With hybrid DFT (HSE06), we obtain for MgCdSi$_2$Sb$_4$ in I-4, tetragonal a calculated smallest direct gap of 1.330 eV.
Calculations on CdHgSTe in R3m (-1.2% biaxial strain in the (10-10) plane) with DFT-PBEsol yield an energy relative to the unstrained cell of 1.455 meV/atom and a mean in-plane stress, positive in tension of -0.722 GPa.